Task: estimate the DFT-HSE06 result for the (100) face of Co2N (space group Pnnm, #58) (film thickness 6.3 Å).
Answer: calculated band gap 0.00 eV

Task: estimate the optB86b-vdW result for LaAu3 (space group P6_3/mmc, #194).
Answer: density of states within about 0.4 eV of the Fermi level 0.394 states/eV per atom